DFT results

beta-silicon nitride, O–B complex (O_N–B_Si), defect charge 0, Cs point symmetry by r2SCAN meta-GGA → ⟨d(B–N)⟩ over 3 N neighbors of the defect B 1.495 Å, ⟨d(O–Si)⟩ over 2 Si neighbors of the defect O 1.648 Å, net spin magnetic moment 0 μB